- Mo₃S₅Se (space group P3m1): GFN1-xTB (tight binding) (remark: doubtful: it relaxed to a cell whose proportions differ from the given one's by over 8%) effective mass of electrons 0.81 m₀
- RbCsMgCl₄ (space group I4mm): optB88-vdW effective mass of electrons 0.40 m₀
- Mg₆CdO₇ (space group I4/mmm): DFT-PBEsol effective mass of electrons 0.41 m₀
- Cu₂InAlO₄ (space group P2/m): DFT (LDA) effective mass of electrons 0.59 m₀
- La₂Al₂TeSe₃ (space group Pm): DFT-r2SCAN effective mass of electrons 0.77 m₀
- ZnCd3Se2Te2 (space group Amm2): DFT-r2SCAN effective mass of electrons 0.09 m₀
- YLuO₂H₂ (space group P4̄m2): DFT (LDA) effective mass of electrons 0.64 m₀
- CsNaHgTe2 (space group I-4m2): TASK effective mass of electrons 0.22 m₀
- Rb₂CdZnF₆ (space group Fm3̄m): DFT (LDA) effective mass of electrons 0.42 m₀
- CuMn₂InTe₄ (space group I4̄2m): DFT-PBEsol effective mass of electrons 0.65 m₀
- Y3Lu3WO12 (space group R3): BLYP (remark: doubtful) effective mass of electrons 4.86 m₀
- CaHgSe₂ (space group R3̄m): DFT-PBEsol effective mass of electrons 0.09 m₀